First-principles data

Crystal; Symmetry; System; Functional; Remark; Result
gas-phase dissociation GeMe(NMe2)⁻ → Ge(NMe2)⁻ + CH3; -; -; ωB97M-V//ωB97X-D3(BJ); "not checked against measurements; a ground state's spin is unsure"; dissociation energy at 0 K 2.49 eV
the gas-phase dissociation WF2 → WF + F; -; -; CCSD(T)//ωB97X-D3(BJ); "not checked against measurements; a ground state's spin is unsure"; bond dissociation energy at 0 K 6.39 eV
a-Al₂O₃ (7.2 OH/nm²); -; "reaction O-[C3H9Si]* + MoCl5 → O-MoCl4* + [C3H9Si]Cl at a full inhibitor layer of (dimethylamino)trimethylsilane (bound by SiMe3(NMe2) + H* → SiC3H9* + C2H7N; 2.7 per nm²), supercell area 1.11 nm², p_gas = 10 Pa"; transition-state theory on HSE06-D3(BJ)//r²SCAN+rVV10; "not checked against measurements; one patch of a glass that a learned potential made; the slab has a lower form; with estimated vibrations"; log10 of the rate constant of the reaction from the adsorbed state in s⁻¹ (400 °C) 0.2
O-terminated TiN(111) with 1 ML O on the sites of the next N layer and H on 1/3 of the O atoms; -; reaction O-H* + MoO2Cl2 → O-MoOCl2(OH)*, 0.93 nm² supercell; r²SCAN+rVV10; -; "Bader charge of the reacting H atom at the transition state 0.66 e; Bader charge of the reacting Mo atom at the transition state 2.35 e"
bare AlN(10-10); -; "surface Al atom (bonded to 3 N, and to Ru of the adsorbate; 0.2 Å below the adsorbate-free surface's top heavy atom; one of 2 alike) beside intact adsorbed RuCp2, coverage 1.08 per nm²"; PBEsol ΔSCF on r²SCAN+rVV10 geometries; "its lab check passed, but had no case like this; partly dissociated, with a bond stretched by over 18%; its calibration, in a metal, may not carry over"; core-level Al 2p3/2 binding energy (from the vacuum level of the adsorbate-free surface, calibrated to one measured line) 78.16 eV
m-hafnia; -; Si_Hf center, total magnetic moment 1 μB for q = -1 and 0 μB for q = -2; HSE; -; "mass-weighted displacement ΔQ between the charge states (-1/-2) 1.96 amu^½ Å; largest displacement of an atom between the charge states (-1/-2) 0.13 Å"
gaseous TaF(OH)⁺; -; triplet, cation of: fluoro(hydroxo)tantalum; ωB97X-D3(BJ); -; "harmonic wavenumber (mode 1 of 6 in ascending order) 134 cm-1; harmonic wavenumber (mode 2 of 6 in ascending order) 480 cm-1; harmonic wavenumber (mode 3 of 6 in ascending order) 522 cm-1; harmonic wavenumber (mode 4 of 6 in ascending order) 744 cm-1; harmonic wavenumber (mode 5 of 6 in ascending order) 851 cm-1; harmonic wavenumber (mode 6 of 6 in ascending order) 3852 cm-1"
amorphous InGaZnO₄; -; "O atom (bonded to 2 In and 1 Ga; 2.82 Å from the defect) at interstitial H (charge -1; as H on metal; nearest metals Ga at 1.9 Å, In at 1.9 Å, Ga at 3.2 Å, Ga at 3.2 Å and Ga at 3.4 Å)"; LAK on r²SCAN geometries; "such values missed their lab check; a learned potential made the glass; usually not the lowest form at this charge; includes a lasting rearrangement of the glass"; quadrupole coupling C_Q of ¹⁷O 4.58 MHz
MIM capacitor stack with an amorphous SiO₂ dielectric, W(110) electrodes and 1.8 added O atoms per nm²; -; at interface 2; LAK; "one small model of the interface; the same calculation in HSE06 failed its lab check on electron barriers"; hole barrier from the Fermi level to the oxide's VBM 3.88 eV
HF-induced splitting of Si(OSiH₃)(OH)F-OSiH₃ (SiO₂ model cluster) at its Si–O bond under aqueous conditions; -; 3 extra explicit H2O, [etchant] = 1 M, associative pathway; B3LYP-D4/C-PCM; this method missed its lab check; Gibbs energy rise at 25 °C (between the two points that set ωB97M-V's barrier) 50.8 kJ/mol
bixbyite indium(III) oxide; Ia3̄; Sn_In center, Wyckoff 8a site, 6-fold coordinated by O, mean neighbour distance 2.18 Å; r²SCAN; -; "distance from the Sn atom to its nearest neighbour, O (charge +1) 2.09 Å; displacement of the Sn atom from the lattice site (charge +1) 0.00 Å"
gaseous SnH(NH2)3⁻; -; doublet, anion of: triamidohydridotin; ωB97X-D3(BJ); the ion is at best metastable; "Sn-H distance (center to ligand) 1.865 Å; shortest Sn-N distance (center to ligand) 2.096 Å; longest Sn-N distance (center to ligand) 2.190 Å; smallest H-Sn-N angle 92 degrees; largest H-Sn-N angle 178 degrees; smallest N-Sn-N angle 89 degrees"
gas-phase dissociative ionization e⁻ + EtCOOH → CH3CHC(O)OH⁺ + H + 2 e⁻; -; parent molecule: propionic acid; CCSD(T)//ωB97X-D3(BJ); -; thermochemical threshold energy at 0 K 12.50 eV
titanium trialuminide; I4/mmm; Cᵢ diffusion; PBEsol on rescaled r²SCAN geometries; not checked against measurements; "migration barrier for diffusion in three dimensions (without zero-point energy) 2.21 eV; migration barrier for diffusion in three dimensions (with zero-point energy from r2SCAN) 2.18 eV"
gas-phase dissociative ionization e⁻ + Hf(EtCp)(NMe2)3 → Hf(NMe2)3⁺ + EtCp + 2 e⁻; -; -; ωB97M-V//ωB97X-D3(BJ); not checked against measurements; thermochemical threshold energy at 0 K 9.68 eV
niobium trialuminide; I4/mmm; atomic site-swapping disorder, D0₂₂ structure, long-range order parameter S = 0.50, with 1 for perfect order and 0 for a random alloy; GGA-PBEsol; a cell changed shape, which a film might not allow; "typical distance from Nb to the nearest Nb 2.86 Å; typical distance from Nb to the nearest Al 2.75 Å; typical distance from Al to the nearest Al 2.76 Å"